We ran ωB97M-V//ωB97X-D3(BJ) on the gas-phase dissociation Ru(allyl)Br(CO) → Ru(allyl)(CO) + Br (remark: not checked against measurements) and found that its bond dissociation energy at 0 K is 3.29 eV.
When the gas-phase dissociation cyclohexanone → C6H9O (SMILES O=C1[CH]CCCC1) + H is calculated with B2GP-PLYP-D3(BJ)//ωB97X-D3(BJ) (remark: not checked against measurements), the bond dissociation energy at 0 K is 3.81 eV.
When the gas-phase dissociative ionization e⁻ + Mo(NtBu)H → MoH + NtBu⁺ (rearranged) + 2 e⁻ is calculated with B2GP-PLYP-D3(BJ)//ωB97X-D3(BJ) (remark: not checked against measurements), the thermochemical threshold energy at 0 K is 10.33 eV.
When intact adsorbed H2O on hydroxylated monoclinic HfO2(-111), with 2.3 terminal OH and 2.3 bridging OH per nm² (coverage 0.76 per nm²) is calculated with r²SCAN on r²SCAN+rVV10 geometries, the shift of the vacuum level by the adsorbate (relative to the adsorbate-free surface) is -0.17 eV.